{"compound": "monoclinic magnesium tin oxide (Mg2SnO4)", "space_group": "No. 12", "method": "DFT (r2SCAN)", "calculated band gap [eV]": 3.3}
{"compound": "tetragonal strontium iridium silver carbide (Sr2IrAgC)", "space_group": "No. 123", "method": "DFT (LDA)", "remark": "doubtful: it includes the strain energy of another functional's geometry", "formation energy [eV/atom]": -0.2}